C20H20S2 [P-1]; HSE06+D3(BJ); lowest zone-center optical phonon frequency (negative if imaginary): 41.18 cm-1